According to harmonic transition-state theory on optB88-vdW//rev-vdW-DF2, bond scission in SiHF$_{3}$* yielding SiHF$_{2}$* + F* on hexagonal MoSi$_{2}$(10$\bar{1}$1) terminated by Si atoms (remark: the same calculation in rev-vdW-DF2 missed its lab check on barriers; the surface itself rearranges; a pose with a barely broken bond is lower) has a 300 °C reverse rate constant per site at unit coverages, log10(k/s⁻¹) of 4.1. According to PBE0-D3(BJ)/SMD//B3LYP-D4, splitting of Si(CH$_{3}$)(OH)$_{2}$–OSiH$_{3}$ (a cluster mimicking low-k organosilica) at the Si–O bond by HF and H$_{3}$O⁺ acting together in water (associative alternative to the most favorable pathway found, 1 M etchant as a preformed complex, 3 added explicit waters) (remark: this method missed its lab check) has a Gibbs free energy barrier at 25 °C (largest rise from the reactants or any preceding minimum) of 67.0 kJ/mol. According to RPBE//rev-vdW-DF2, the reaction Si2* → 2 Si* on Co/Si-terminated CoSi(100) (remark: not checked against measurements) has a Δ$_{r}$E for separately adsorbed species of 0.33 eV. At the rev-vdW-DF2 level, the reaction Ru(PhEt)* + O* → Ru* + cyclo[C(CH2CH3)(O)CHCHCHCHCH]* on Ru(0001) (PhEt: ethylbenzene) (remark: this method puts whole depositions too far uphill) shows a Δ$_{r}$E for separately adsorbed species of 0.99 eV. According to r2SCAN+rVV10//rev-vdW-DF2, the reaction Sc(CH$_{3}$NC(CH$_{3}$)NCH$_{2}$)* → Sc* + CH$_{3}$NC(CH$_{3}$)NCH$_{2}$* on Al/Sc-terminated Al$_{3}$Sc(111) (remark: this method puts whole depositions too far uphill) has a Δ$_{r}$E for separately adsorbed species of 0.89 eV. According to binary-encounter-Bethe (BEB) theory on Hartree-Fock orbitals with an ωB97M-V threshold, gaseous O3 (name: ozone) (remark: its ionization threshold is unsure; spin-contaminated) has a maximum total electron ionization cross section σ$_{max}$ of 3.82 Å². At the HSE06 ΔSCF on r2SCAN+rVV10 geometries level, an F atom (bonded to Ga of the surface; F-surface Ga 1.86 Å) of reacted NF3 (split into NO (with O from the slab, on O), F (on In and Zn) and 2 × F (on Ga)) on bare a-InGaZnO$_{4}$ surface (adsorbed at an areal density of 0.86/nm²) (remark: not checked against measurements; one small patch, and a learned potential made the glass; other products may be lower) shows a F 1s BE shift (reference: F attached to N in NF$_{3}$ vapor) of -4.73 eV. According to r²SCAN, O_i in a-In-Ga-Zn-O (In:Ga:Zn = 4:1:1) (charge -2, as an oxide ion, with O bonded to Ga at 1.93 Å, In at 2.08 Å, In at 2.20 Å, Ga at 2.29 Å) (remark: a learned potential made the glass) has a highest local vibrational mode frequency of the defect (harmonic, frozen host) of 572 1/cm and a QTAIM charge of that O atom of -1.32 e. According to HSE06-D3(BJ)//r2SCAN+rVV10, the reaction HfCp(OMe)3 → Hf(C5H5)(OMe)2* + OMe* (opening one of the surface's Si-Si bonds; HfCp(OMe)3 = (cyclopentadienyl)trimethoxohafnium) on H/Si(100)-(2×1) at one H per dimer atom (lateral cell area: 1.18 nm²) (remark: not checked against measurements) has a reaction energy before product desorption, relative to the separated reactants of 0.92 eV. According to detailed balance with unit sticking on r2SCAN+rVV10//rev-vdW-DF2, adsorbed cyclo[CH$_{2}$CH$_{2}$CH$_{2}$CHCH] on the Al-terminated Al$_{3}$Ti(110) surface (remark: the same calculation in rev-vdW-DF2 missed its lab check on binding energies) has a log10(k$_{des}$/s⁻¹) at 200 °C of 10.8, a log10(k$_{des}$/s⁻¹) at 300 °C of 11.6 and a log10(k$_{des}$/s⁻¹) at 400 °C of 12.2. According to GGA-PBEsol, a 4-atom Mo cluster on the bare α-MoO$_{3}$(010) surface (best structure from the search, no reaction with the substrate) (remark: the same calculation in r2SCAN+rVV10 missed its lab check; an atom lies within the surface; a larger cell may hold a lower, longer shape; the program warned about an electronic state) has an energy released per atom when isolated adatoms aggregate into the cluster (positive if exothermic) of 0.36 eV, a single-atom removal energy, referenced to an isolated adatom on the surface of 0.01 eV, an E/atom above the bulk metal of 0.92 eV, a per-atom atomization energy of the supported cluster, to free atoms and the bare surface of 6.20 eV and a fragmentation energy into adsorbed clusters of 2 and 2 atoms of -1.01 eV. At the transition-state theory on optB88-vdW//r2SCAN+rVV10 level, the reaction Mo(CO)6 → Mo(CO)5* + CO at a full inhibitor layer of ethanol (bound by EtOH + OH* → C2H5O* + H2O; 5.4 per nm²), less one molecule per cell, on a-Al$_{2}$O$_{3}$ with a surface OH coverage of 7.2 per nm² (supercell area 1.11 nm², p$_{gas}$ = 10 Pa) (remark: not checked against measurements; an unconfirmed saddle; one patch of a glass that a learned potential made; the slab has a lower form; with estimated vibrations) shows a base-10 logarithm of the unimolecular rate constant from the adsorbed state in s⁻¹ at 250 °C of -17.5. At the r2SCAN + T-matrix and Boltzmann transport level, interstitial Li in alpha-Ga2O3 in R-3c (charge +1, no free-carrier scattering, 1e20 defects/cm³, averaged over directions) (remark: this method missed its lab check on dopants that give free carriers; the defect's scattering is probably a little low) shows a κ$_{lat}$(200 K) of 25.4 W/m·K, a κ$_{lat}$(400 K) of 11.2 W/m·K and a κ$_{lat}$(600 K) of 7.33 W/m·K. According to r2SCAN ΔSCF on r2SCAN+rVV10 geometries, a Cl atom (bonded to Hf, and to Rh of the surface; one of 3 alike) of intact adsorbed HfCl4 on adsorbate-free Rh(111) (adsorbed at an areal density of 1.01/nm²) (remark: not checked against measurements) has a Cl 2p3/2 binding energy shift relative to Cl bonded to Hf in gas-phase HfCl$_{4}$ (work function of the adsorbate-free surface added) of -2.63 eV, a ΔBE_initial(Cl 2p3/2) vs. Cl bonded to Hf in HfCl$_{4}$(g), with Φ of the adsorbate-free surface added of 0.06 eV and an electronic relaxation part of the work-function-corrected chlorine 2p3/2 XPS shift vs. Cl attached to Hf in HfCl$_{4}$ vapour (Φ of the adsorbate-free surface added) of -2.69 eV. According to RPBE ΔSCF on r2SCAN+rVV10 geometries, a C atom (bonded to H and 2 C; the 2nd highest in binding energy of 3 such; one of 6 alike) of gaseous triphenylbismuth (BiPh3) (isolated gas-phase molecule) (remark: its lab check passed, but lacked some of these elements) has a C 1s binding energy (referenced to the vacuum level, calibrated to one measured line) of 289.78 eV and a shift in C 1s core ionisation energy relative to carbon attached to 4 H in CH$_{4}$ gas of -1.06 eV. According to r2SCAN + Landauer transport, the bcc W(110)/W(110) interface with 3.5 × 10¹⁴ H atoms/cm² between the two sides (bottom-to-top order, close-packed directions parallel) (remark: this method missed its lab check on sharp joins of pure metals; an idealized interface) has an areal resistance of 0.193 fΩ m², a mean reflection coefficient for electrons of 13.4 % and a Landauer conductance per unit cross-sectional area of 0.6953 ×10¹⁵ S/m². At the HSE level, Mg-Ti co-doped wurtzite GaN with 12.5% Mg and 12.5% Ti on the cation sites (zero external stress, random alloy modelled by one Ga$_{36}$Mg$_{6}$Ti$_{6}$N$_{48}$ SQS) (remark: this method missed its lab check) shows a calculated bandgap energy (counting any defect levels) of 2.80 eV. At the PBE0-D3(BJ) level, the gas-phase reaction Pt(CO)3(NMe3) → Pt(CO)2(NMe3) + CO (remark: not checked against measurements) shows a bond dissociation enthalpy (BDE) at 298 K of 77.5 kJ/mol and a ΔS(298 K, 1 bar) for the reaction of 161 J/(mol K). According to r2SCAN+rVV10 with PBEsol's Born charges and ε∞, the anatase polymorph of TiO$_{2}$ with 1 Nd and 1 Ta incorporated substitutionally at Ti sites for every 8 formula units (minimum-energy configuration among those examined, no residual stress, sp. gr. P1, anatase parent-cell axes (a ≤ b), monodomain at constant strain and 0 K) (remark: this method missed its lab check; the cell is polar, so this may be a frozen ferroelectric's response) has an isotropic average of the static dielectric tensor of 44.8, an ε$_{a}$(0) of 45.7, a static dielectric constant along b of 63.7 and a static dielectric tensor component ε$_{cc}$ of 25.0. According to B3LYP-D4/C-PCM with 12 explicit outer waters, aqueous C10H12N2O8⁴⁻ (singlet; ligand, in any protonation state: ethylenediaminetetraacetate) has an avg. no. of H-bonds donated to outer H₂O of 0.0 and a ⟨n$_{HB}$⟩ accepted from outer-shell waters of 13. According to rev-vdW-DF2, the NiAl(110) slab with one P atom substituted at the Ni site 2.1 Å below its Al/Ni-terminated surface (remark: this method missed its lab check on pure metals) has a formation energy of substitutional P on the Ni site relative to PH$_{3}$(g) − 3/2 H$_{2}$(g) and ferromagnetic Ni(s) of 1.23 eV and an E$_{seg}$ (vs. equivalent site 4.2 Å deep, negative when this site is preferred) of -0.66 eV. At the r²SCAN level, Ga on Si's site next to P on Si's site in alpha-quartz SiO2 in P3221 (charge 0) shows a Bader charge on a single O atom at 2.9 Å from the defect centre of -1.49 e, a Bader charge on a single O atom at 3.1 Å from the defect centre of -1.62 e, a Bader charge on a single Si atom at 3.4 Å from the defect centre of 3.26 e, a Bader charge on a single Si atom at 3.5 Å from the defect centre of 3.25 e, a Bader charge on a single Si atom at 3.8 Å from the defect centre of 3.26 e and a Bader charge on a single Si atom at 3.9 Å from the defect centre of 3.25 e. According to r²SCAN, oxygen incorporated on the phosphorus sublattice adjacent to zinc incorporated on the gallium sublattice in zinc-blende gallium phosphide in No. 216 (charge 0, C3v symmetry, atom: the defect's O, with 3 Ga as neighbours) has a maximum eigenvalue of the atom's 3×3 on-site Hessian block (all other atoms frozen) of 9.33 eV/Å², an on-site force constant along the intermediate principal axis (all other atoms fixed) of 9.28 eV/Å² and a self-force constant along the softest principal axis with the rest of the lattice frozen of 4.02 eV/Å². At the B2GP-PLYP-D3(BJ)//ωB97X-D3(BJ) level, the gas-phase dissociation In(C5Me5)Me2 → In(C5Me5)Me + CH3 (remark: not checked against measurements) shows a BDE at 0 K of 2.36 eV. At the rev-vdW-DF2 level, atomic O adsorbed on Mo(110) precovered with 2.9 (CH3)3CN per nm² (1.75 nm² cell) shows an adsorbate net charge from Bader charge analysis of -1.10 e, an adsorbate-induced work function change of 0.03 eV and a highest harmonic vibrational frequency of the adsorbate of 488 1/cm. According to rev-vdW-DF2//r2SCAN+rVV10, the reaction SiH2Cl2(g) → SiHCl2* + H* (dissociative adsorption; SiHCl2 goes to the Ge atom and H to the Si atom) at the two atoms of one dimer (bare Si and bare Ge) on bare Si(001)-2×1 surface (2.36 nm² slab cell) (remark: not checked against measurements) has an E$_{ads}$ before reaction (negative = bound) of -0.50 eV and a reaction energy relative to the separated reactants of -1.79 eV. According to r²SCAN, tellurium incorporated on the oxygen sublattice in monoclinic hafnium oxide (q = 0, 3-fold coordinated O site, host O–Hf bond lengths 2.04–2.14 Å) (remark: such values missed their lab check, which had only other elements; the frozen core may make Hf's shifts 10 to 20% too large) has an initial-state Hf 4f ΔBE referenced to the defect-free host (1 atom, distance to defect center 2.6 Å, algebraic minimum over 2 nonequivalent sites at that distance) of -0.18 eV, a Hf 4f BE(defective) − BE(pristine), initial state only, single atom, higher-valued of 2 kinds of site at 2.6 Å from the defect centre of -0.12 eV, an initial-state chemical shift of the hafnium 4f binding energy for one atom 2.8 Å from the centre of the defect, referenced to the perfect lattice of 0.15 eV, an initial-state chemical shift of the hafnium 4f binding energy for one atom 2.9 Å from the centre of the defect, referenced to the perfect lattice of 0.01 eV, an initial-state chemical shift of the hafnium 4f binding energy for one atom 3.2 Å from the centre of the defect, referenced to the perfect lattice of 0.09 eV and an initial-state chemical shift of the hafnium 4f binding energy for one atom 3.4 Å from the centre of the defect, referenced to the perfect lattice of 0.26 eV. At the HSE level, YNi$_{2}$P$_{2}$ in No. 139 (DFT-r2SCAN optimised crystal structure) shows a (ρ₀λ)_a, constant mean free path of 17.8 ×10⁻¹⁶ Ω m², a ρλ along the c axis at constant λ of 13.4 ×10⁻¹⁶ Ω m² and a ρλ (constant λ, from direction-averaged σ) of 16.0 ×10⁻¹⁶ Ω m². According to PBE0-D3(BJ)//ωB97X-D3(BJ), the reactant complex of the gas-phase protolysis MoF6 + HN(CH3)2 → Mo(N(CH3)2)F5 + HF (singlet) (remark: not checked against measurements) has a H$_{rel}$ (298 K, separated reactants as zero) of -69.7 kJ/mol. According to RPBE+D4, oxygen at the coincidence interface joining Cu(111) to a graphene bilayer (area per solute 0.66 nm², commensurate at 12:13 surface cells, twist angle of 16.1°, in-plane strains of -1.5% and -1.5% in the graphene) (remark: not checked against measurements; an idealized interface, with no sites tried inside the graphene) has a segregation energy from interstitial solution in bulk copper to the energetically most favourable site (negative if bound) of -1.94 eV. At the HSE06 on r2SCAN geometries level, a Ga atom (bonded to 4 O; 2.57 Å from the defect) at an O vacancy (charge +2; the missing O was bonded to 1 In and 2 Ga; nearest metals In at 2.1 Å, Ga at 2.6 Å, Ga at 2.7 Å, Zn at 3.2 Å and In at 3.3 Å) in amorphous indium gallium zinc oxide with an atomic ratio of In:Ga:Zn = 2:1:1 (remark: such values missed their lab check; a learned potential made the glass; the sign means little, as η is near 1) shows a C_Q(⁷¹Ga) of 19.0 MHz. At the RPBE + transition-state theory with r2SCAN vibrations level, diplatinum silicide (Pt$_{2}$Si) in No. 139 (Si excess of 0.2 at.%) (remark: the same calculation in r2SCAN missed its lab check on diffusion in compounds; a lower path may exist) shows an activation energy for net-transport (non-tracer) diffusion of Pt in the basal plane at 300 °C of 0.63 eV, a common logarithm of the basal-plane net-transport diffusivity (not the tracer value) of platinum in cm²/s at 100 °C of -14.5, a common logarithm of the basal-plane net-transport diffusivity (not the tracer value) of platinum in cm²/s at 300 °C of -11.4 and a common logarithm of the basal-plane net-transport diffusivity (not the tracer value) of platinum in cm²/s at 400 °C of -10.6.